formula & symmetry & method & low-frequency dielectric constant \\
\hline
cristobalite-type phosphoryl nitride & No. 24 & r2SCAN meta-GGA & 6.0 \\
HgCdTe2 & Pmn21 & r2SCAN and r2SCAN+rVV10 & 14.9 \\
HgP2 & Pna21 & r2SCAN meta-GGA & 15.5 \\
matlockite-type BaClF & P4/nmm & r2SCAN meta-GGA & 8.3 \\
Ni(OH)2 & P-3m1 & r2SCAN+U+rVV10 and HSE06 & 5.9 \\
BaAg₂ZrS₄ & No. 23 & r2SCAN and r2SCAN+rVV10 & 12.7 \\
Ba₆TeSe₂S₃ & No. 12 & r2SCAN and r2SCAN+rVV10 & 12.6 \\
BaHf(BO3)2 & R-3c & r2SCAN meta-GGA & 11.8 \\
Na2B2O4(OH)4·6H2O & P-1 & r2SCAN and r2SCAN+rVV10 & 5.0 \\
BaZnGeSe₄ & No. 40 & r2SCAN and r2SCAN+rVV10 & 9.1 \\
MgGa₂Te₂Se₂ & No. 1 & r2SCAN and r2SCAN+rVV10 & 9.7 \\
ThTi₂O₆ (thorium titanate) & No. 15 & r2SCAN meta-GGA & 34.1 \\
K₃O(NO₂) & No. 108 & r2SCAN meta-GGA & 10.7 \\
TlAgTeO3 & Iba2 & r2SCAN and r2SCAN+rVV10 & 15.0 \\
AgMgF₄ & No. 14 & r2SCAN and HSE06 & 6.4 \\
SrPdPt2O6 & Cmmm & r2SCAN meta-GGA & 13.9 \\
Bi₃(TeO₆)(BO₃) & No. 173 & r2SCAN meta-GGA & 26.6 \\
Y₃MgAlS₇ & No. 173 & r2SCAN meta-GGA & 15.0 \\
AgAlP₂S₆ & No. 5 & r2SCAN and r2SCAN+rVV10 & 9.9 \\
KCuF₃ (potassium trifluorocuprate(II)) & No. 127 & r2SCAN and HSE06 & 6.7 \\
LaZrSbO₆ & No. 163 & r2SCAN meta-GGA & 18.1 \\
CaTiSi₂O₇ & No. 5 & r2SCAN meta-GGA & 16.4 \\
Sr₃ErRhO₆ & No. 167 & r2SCAN meta-GGA & 13.1 \\
Sr7Mn4O12 & P21/c & r2SCAN+U and HSE06 & 14.5 \\